Simulation summary

- WS2, sheet: PBEsol formation energy -0.71 eV/atom
- ordered MgSe₀.₄Te₀.₆ (space group Cm): WC electron effective mass 0.17 m_e
- Ge₃Pb (space group Cmcm): LDA formation energy 0.17 eV/atom
- AsIn₃P₂ (space group I-4m2), -0.8% biaxial strain in the (100) plane: GFN1-xTB (tight binding) energy relative to the unstrained cell 1.030 meV/atom, mean in-plane stress, positive in tension -0.772 GPa
- LaO₆Sc₂Y (space group R3): PBE (remark: doubtful: it includes the strain energy of another functional's geometry) formation energy -3.37 eV/atom
- ordered Si₀.₅Ge₀.₅ (space group R3m), -0.5% biaxial strain in the (0001) plane: PBE0 calculated smallest direct gap 1.645 eV
- HgS₂Se₂Zn₃ (space group Amm2): Stillinger-Weber (force field) volume 22.7 Å³/atom
- Li2PTaO6 (space group R3): MACE-MPA-0+D3(BJ) (machine-learned potential) lowest optical phonon at the zone centre (negative if imaginary) 138.7 cm⁻¹
- In3GaAsSb3 (space group Pmm2), +0.8% uniaxial strain along [010]: PBEsol volume 31.6 Å³/atom
- LaScO₃ (lanthanum scandate) (space group P3m1): PBE hole mass (harmonic mean over directions) 1.905 m_e
- AsB₃In₃P₅ (space group P3m1), -2% uniaxial strain along [0001]: PBE mean transverse strain 0.504 %
- In2SeS (space group Pnma): PET-OMat-S+D3(BJ) (machine-learned potential) volume 28.0 Å³/atom